Calculated properties

When Rh/Ir(111) under +1.5% strain at 120 °C is calculated with RPBE harmonic vibrations, the C-O stretch of atop CO is 2019 cm⁻¹.
We ran RPBE harmonic vibrations on Rh/Ru(0001) under −0.5% strain at 245 °C and found that its C-O stretch of atop CO is 2022 cm⁻¹.
We ran RPBE harmonic vibrations on Rh3Cu/Ir(111) at +1.5% strain, 180 °C and found that its C-O stretch of atop CO is 2014 cm⁻¹.
When the Ni3Zn/Co/Ni(111) heterostructure subjected to +2% strain at T = 210 °C is calculated with RPBE harmonic vibrations, the C-O stretch of atop CO is 2027 cm⁻¹.